Computed values

La₂O₂Se (I4/mmm, No. 139) was studied in r²SCAN, where its O quadrupolar coupling magnitude equals 0.492 MHz, its highest zero-field quadrupole resonance frequency of the O nuclei equals 0.148 MHz, its V_zz(Se) equals -1.89 ×10²¹ V/m² and its EFG asymmetry parameter η at the Se site equals 0.00.